Computed values

## m-HfO2, tin replacing hafnium paired with scandium replacing hafnium (Sn_{Hf}–Sc_{Hf}), charge 0, spin 1/2, about C1 symmetry, nucleus: O with 2 Hf at 2.02 to 2.10 Å and 1 Sc at 2.05 Å, 2.76 Å from the atom with the most spin
HSE06 results
¹⁷O principal hyperfine coupling constant (smallest in magnitude): -0.14 MHz
principal component of A(¹⁷O) with the second-largest magnitude: -0.30 MHz
¹⁷O A-tensor eigenvalue of largest magnitude: -16.4 MHz
A_iso^core(¹⁷O): 4.40 MHz

## α-Al2O3, iridium replacing aluminum (Ir_{Al}), charge -2, spin 1, about C3 symmetry, nucleus: O with 3 Al at 1.78 to 1.91 Å and 1 Ir at 2.32 Å, 2.32 Å from the atom with the most spin, mean of 3 alike
HSE06 results
remark: this charge is never the stable one
¹⁷O principal hyperfine coupling constant (smallest in magnitude): -33.7 MHz
principal component of A(¹⁷O) with the second-largest magnitude: -33.8 MHz
¹⁷O A-tensor eigenvalue of largest magnitude: -52.2 MHz
A_iso^core(¹⁷O): 4.18 MHz

## monoclinic ZrO2 (P21/c), nitrogen replacing oxygen paired with aluminum replacing zirconium (N_{O}–Al_{Zr}), charge +3, spin 1/2, on the O site with 3 Zr at a mean 2.09 Å, about C1 symmetry, nucleus: O with 1 Al at 1.84 Å and 3 Zr at 2.21 to 2.28 Å, 2.63 Å from the atom with the most spin
HSE06 results
¹⁷O principal hyperfine coupling constant (smallest in magnitude): -0.51 MHz
principal component of A(¹⁷O) with the second-largest magnitude: -0.59 MHz
¹⁷O A-tensor eigenvalue of largest magnitude: -7.14 MHz
A_iso^core(¹⁷O): 1.48 MHz

## HfZrO4 (Pc), Mg on Hf's site next to Sr on Hf's site, polar orthorhombic phase, Hf and Zr in alternate (001) planes, charge -1, spin 1/2, about C1 symmetry, nucleus: O with 2 Zr at 2.11 to 2.22 Å, 1 Hf at 2.18 Å, 1 Mg at 2.24 Å and 1 O at 2.40 Å, 3.14 Å from the atom with the most spin
HSE06 results
remark: this charge is never the stable one
¹⁷O principal hyperfine coupling constant (smallest in magnitude): -5.64 MHz
principal component of A(¹⁷O) with the second-largest magnitude: -5.79 MHz
¹⁷O A-tensor eigenvalue of largest magnitude: -39.9 MHz
A_iso^core(¹⁷O): 9.40 MHz

## beta-Ga2O3, native oxygen interstitial paired with hafnium replacing gallium (O_{i}–Hf_{Ga}), charge 0, spin 1/2, on the Ga site with 6 O at a mean 2.00 Å, about C1 symmetry, nucleus: O with 1 Ga at 2.00 Å, 2 O at 2.05 to 2.20 Å and 1 Hf at 2.08 Å, part of the defect and with the most spin
HSE06 results
remark: this charge is never the stable one
¹⁷O principal hyperfine coupling constant (smallest in magnitude): 69.8 MHz
principal component of A(¹⁷O) with the second-largest magnitude: 70.9 MHz
¹⁷O A-tensor eigenvalue of largest magnitude: -252 MHz
A_iso^core(¹⁷O): 94.1 MHz

## A-La2O3, native oxygen interstitial paired with yttrium replacing lanthanum (O_{i}–Y_{La}), charge -1, spin 1/2, about Cs symmetry, nucleus: O with 1 O at 2.09 Å and 5 La at 2.35 to 3.22 Å, 2.09 Å from the atom with the most spin
HSE06 results
remark: this charge is never the stable one
¹⁷O principal hyperfine coupling constant (smallest in magnitude): -44.5 MHz
principal component of A(¹⁷O) with the second-largest magnitude: -44.6 MHz
¹⁷O A-tensor eigenvalue of largest magnitude: -244 MHz
A_iso^core(¹⁷O): 57.7 MHz